First-principles data

We ran r2SCAN+SOC on the (11-20) surface of CaAu2AgAl2 (space group #164) (8.9 Å film) and found that its E_vac − EF is 4.18 eV.

When the (110) surface of FeZn2 (space group #139) (7.3 Å film) is calculated with LDA, the E_vac − EF is 3.81 eV.

We ran PBEsol on the (110) surface of VSnO4 (space group #109) (13.9 Å film) (remark: doubtful) and found that its E_vac − EF is 5.65 eV.

When the (110) surface of TiPd (space group P4/mmm) (9.9 Å film) is calculated with PBEsol, the E_vac − EF is 4.21 eV.

We ran HSE06 on the (001) surface of Nb8Ir (space group #69) (13.7 Å film) and found that its E_vac − EF is 4.64 eV.

We ran HSE12 on the (111) surface of Hf2Rh6C (space group Fm-3m) (9.2 Å film) and found that its E_vac − EF is 5.17 eV.

We ran r2SCAN on the (110) surface of ZrRuNiIn (space group #216) (4.5 Å film) and found that its E_vac − EF is 4.04 eV.

We ran HSE06 on the (100) surface of LaRhNiSnAs (space group #129) (4.3 Å film) and found that its E_vac − EF is 3.97 eV.

When the (110) surface of CoPt2 (space group #141) (8.0 Å film) is calculated with PBEsol, the E_vac − EF is 4.99 eV.

We ran PBEsol on the (11-20) surface of HfZrTi2N4 (space group R-3m) (4.7 Å film) and found that its E_vac − EF is 3.25 eV.

When the (110) surface of MgTiIrGa (space group F-43m) (19.7 Å film) is calculated with PBEsol, the E_vac − EF is 4.05 eV.

When the (101) surface of Ti3WIr2 (space group #123) (8.8 Å film) is calculated with rev-vdW-DF2, the E_vac − EF is 4.27 eV.